Formula	Symmetry	Method	Result
MoCrCo2	P4/mmm	r²SCAN	elastic constant (C11) 227 GPa; elastic constant (C12) 107 GPa; elastic constant (C13) 156 GPa; elastic constant (C33) 339 GPa; elastic constant (C44) 162 GPa; elastic constant (C66) 119 GPa
YScSn2	Pmc2_1	r²SCAN	shear modulus 40.3 GPa; Young's modulus 102 GPa; Poisson ratio 0.26; density 5.99 g/cm³; hydrostatic bulk modulus 72.0 GPa; universal anisotropy index 0.51
CuPaS3	Cmcm	r²SCAN shifted to the HSE06 gap	refractive index at 589 nm (along a) 4.77; refractive index at 589 nm (along b) 4.71; refractive index at 589 nm (along c) 4.03
Cu2AgAu6	C2/m	r²SCAN	states at Fermi level with spin-orbit coupling 0.28 per eV per atom
Cu2SnTe4	I-42m	r²SCAN+rVV10	band centre from the Fermi level (filled shells, Te 5s) -11.25 eV; electrons per atom (filled shells, Te 5p) 4.4; band centre from the Fermi level (filled shells, Te 5p) -2.75 eV
W2Rh3Ir3	Pm	r²SCAN	mean Bader basin volume (W) 12.5 Å³; mean Bader basin volume (Rh) 13.8 Å³; mean Bader basin volume (Ir) 15.8 Å³
NiThI	C2/m	r²SCAN+rVV10	reflectance (450 nm) 32 %; reflectance (550 nm) 35 %; reflectance (633 nm) 31 %; reflectance (650 nm) 30 %
YSc3Fe8	R3m	r²SCAN	net magnetic moment 1.16 μB per atom